Calculated properties

Within transition-state theory on ωB97M-V//r²SCAN+rVV10, 1-hexyne adsorbed on amorphous SiO2 surface bearing 4.1 OH groups per nm² (1.45 nm² cell) (remark: not checked against measurements; one patch of a glass that a learned potential made; the slab has a lower form) is found to have a molecular desorption activation energy from the local Arrhenius slope at 250 °C of 0.86 eV, a lg(k_des/s⁻¹), molecular desorption, T = 150 °C of 7.0, a lg(k_des/s⁻¹), molecular desorption, T = 250 °C of 9.0, a lg(k_des/s⁻¹), molecular desorption, T = 350 °C of 10.3 and a lg(k_des/s⁻¹), molecular desorption, T = 450 °C of 11.2.